trigonal MoPb<sub>2</sub> in P3<sub>1</sub>12, substitutional tin impurity at the lead site, 1 in 18 | DFT-PBE (remark: doubtful: it includes the strain energy of another functional's geometry) | substitution energy -0.68 eV
hexagonal Nb<sub>6</sub>AlSiC<sub>4</sub> in P-6m2 | DFT-r2SCAN | density of states within about 0.4 eV of the Fermi level 0.368 states/eV per atom